First-principles data

gaseous Mo(PMe3)⁻, sextet, anion of: (trimethylphosphine)molybdenum | ωB97X-D3(BJ) | charge on the Mo atom from Hirshfeld population analysis (HPA) -0.92 e | Hirshfeld charge on the trimethylphosphine ligand -0.08 e | Hirshfeld spin population on the Mo atom 4.71 | PMe3 Hirshfeld spin population 0.30
gaseous Mo(O2CH)3⁺, triplet, cation of: tris(formato)molybdenum | ωB97X-D3(BJ) | charge on the Mo atom from Hirshfeld population analysis (HPA) 0.97 e | least positive Hirshfeld charge on one formato ligand 0.00 e | most positive Hirshfeld charge on one formato ligand 0.01 e | Hirshfeld spin population on the Mo atom 1.74 | Hirshfeld spin population on each formato ligand 0.09
gaseous MoCl(NCMe)⁻, quintet, anion of: (acetonitrile)chloromolybdenum | ωB97X-D3(BJ) | charge on the Mo atom from Hirshfeld population analysis (HPA) 0.11 e | charge on the Cl atom from Hirshfeld population analysis (HPA) -0.50 e | Hirshfeld charge on the acetonitrile ligand -0.61 e | Hirshfeld spin population on the Mo atom 4.36 | Hirshfeld spin population on the Cl atom 0.13 | Hirshfeld spin population on the acetonitrile ligand -0.49
gaseous MoOF2⁻, doublet, anion of: difluorooxomolybdenum | ωB97X-D3(BJ) | charge on the Mo atom from Hirshfeld population analysis (HPA) 0.24 e | charge on the O atom from Hirshfeld population analysis (HPA) -0.48 e | q_Hirshfeld per F atom -0.38 e | Hirshfeld spin population on the Mo atom 0.94 | Hirshfeld spin population on the O atom -0.03 | Hirshfeld spin population per F atom 0.05
gaseous MoO2⁺, doublet, cation of: molybdenum dioxide | ωB97X-D3(BJ) | charge on the Mo atom from Hirshfeld population analysis (HPA) 1.36 e | q_Hirshfeld per O atom -0.18 e | Hirshfeld spin population on the Mo atom 0.91 | Hirshfeld spin population per O atom 0.05
gaseous Mo(CO)4(OH2)⁻, doublet, anion of: aquatetracarbonylmolybdenum | ωB97X-D3(BJ) | charge on the Mo atom from Hirshfeld population analysis (HPA) 0.10 e | lowest carbonyl ligand Hirshfeld charge q(CO) -0.34 e | maximum Hirshfeld ligand charge q_max(CO) -0.28 e | Hirshfeld charge on the aqua ligand 0.12 e | Hirshfeld spin population on the Mo atom 0.38 | lowest Hirshfeld spin population among the carbonyl ligands -0.01
gaseous MoOCl(OH), name: chloro(hydroxo)oxomolybdenum | ωB97X-D3(BJ) | charge on the Mo atom from Hirshfeld population analysis (HPA) 0.77 e | Hirshfeld partial charge on the terminal oxygen bound to the central molybdenum -0.33 e | charge on the Cl atom from Hirshfeld population analysis (HPA) -0.25 e | total Hirshfeld charge on the hydroxido ligand -0.19 e | Hirshfeld spin population on the Mo atom 1.83 | Hirshfeld spin density on the terminal O of the central Mo atom -0.03
gaseous MoMe, name: methylmolybdenum | ωB97X-D3(BJ) | charge on the Mo atom from Hirshfeld population analysis (HPA) 0.25 e | total Hirshfeld charge of the methyl group -0.25 e | Hirshfeld spin population on the Mo atom 4.90 | CH3 spin population (Hirshfeld) 0.10
gaseous Mo(NMe2), name: (dimethylamido)molybdenum | ωB97X-D3(BJ) | charge on the Mo atom from Hirshfeld population analysis (HPA) 0.23 e | dimethylamido ligand charge (Hirshfeld) -0.23 e | Hirshfeld spin population on the Mo atom 4.77 | Hirshfeld spin population on the dimethylamido ligand 0.23
gaseous MoOCl(OiPr)⁻, doublet, anion of: chloro(isopropoxo)oxomolybdenum | ωB97X-D3(BJ) | charge on the Mo atom from Hirshfeld population analysis (HPA) 0.28 e | Hirshfeld partial charge on the terminal oxygen bound to the central molybdenum -0.46 e | charge on the Cl atom from Hirshfeld population analysis (HPA) -0.41 e | Hirshfeld partial charge of the isopropoxo ligand -0.40 e | Hirshfeld spin population on the Mo atom 0.91 | Hirshfeld spin density on the terminal O of the central Mo atom -0.03
gaseous MoOCl(OMe), name: chloro(methoxo)oxomolybdenum | ωB97X-D3(BJ) | charge on the Mo atom from Hirshfeld population analysis (HPA) 0.76 e | Hirshfeld partial charge on the terminal oxygen bound to the central molybdenum -0.34 e | charge on the Cl atom from Hirshfeld population analysis (HPA) -0.26 e | methoxo ligand charge (Hirshfeld) -0.16 e | Hirshfeld spin population on the Mo atom 1.82 | Hirshfeld spin density on the terminal O of the central Mo atom -0.03
gaseous MoCp2(NH2), name: amidobis(cyclopentadienyl)molybdenum | ωB97X-D3(BJ) | charge on the Mo atom from Hirshfeld population analysis (HPA) 0.41 e | Hirshfeld charge per Cp ligand -0.09 e | q_Hirshfeld(NH2 ligand) -0.23 e | Hirshfeld spin population on the Mo atom 0.63 | Hirshfeld spin population on each cyclopentadienyl ligand 0.08 | Hirshfeld spin population ρ_s(amido) 0.21